Calculated properties

According to r²SCAN on HSE06 geometries, Ni on Ti's site in rutile TiO2 (P42/mnm) (charge +2, spin 1, about Cs symmetry) (remark: a lower, rearranged state exists; the ground state is unsure) has a combined contribution of all nickel atoms to the net spin magnetisation of 0.03 electrons, a combined contribution of all oxygen atoms to the net spin magnetisation of 2.08 electrons and a combined contribution of all titanium atoms to the net spin magnetisation of -0.12 electrons.

At the HSE06 level, a Ni-for-Zr substitution (NiZr) in monoclinic zirconium(IV) oxide (net charge +2, spin quantum number 1, approx. C1 local symmetry) (remark: a lower, rearranged state exists) shows a combined contribution of all nickel atoms to the net spin magnetisation of -0.05 electrons, a combined contribution of all oxygen atoms to the net spin magnetisation of 2.11 electrons and a combined contribution of all zirconium atoms to the net spin magnetisation of -0.06 electrons.